Simulation summary

WC gives Mg5ZnO6 [Cmmm] (at 8 GPa) a calculated minimum direct band gap of 4.218 eV.